Formula & Space group & Case & Functional & Computed Eg [eV] \\
\hline
SrTeV₂O₈ & C2/m & - & DFT-HSE06 & 2.55 \\
RbAg₃Se₂(100) & C2/m & 15.0 Å film & DFT-r2SCAN & 0.31 \\
CaMgAuAl & C2/m & (110) surface, 8.1 Å film & DFT-r2SCAN & 0.00 \\
BaZnTiSe₄ & P4/nbm & - & GLLB-SC & 2.85 \\
GaAl₄P₄As(010) & Cm & 5.8 Å film & DFT-HSE06 & 1.11 \\
Pt₄Pd₃ & Immm & - & HISS & 0.00 \\
Au₂InAlTe₄ & I4̄2m & - & DFT-HSE06 & 0.33 \\
TiTaNiAu(110) & P4mm & 6.7 Å film & HISS & 0.00 \\